[r2SCAN molecular dynamics] Si2N2O, primary N recoil, sinoite (c < b < a), bonded to 3 Si, 200-atom model, 0 K, kick ~3° from [-100], 76° from aiming at a bonded neighbour, trajectory line 0.2 Å from the N atom 3.9 Å ahead, 18.8 eV knock-on, one trajectory: minimum O–Si distance reached in the cell = 1.43 Å, minimum Si–Si distance reached in the cell = 2.47 Å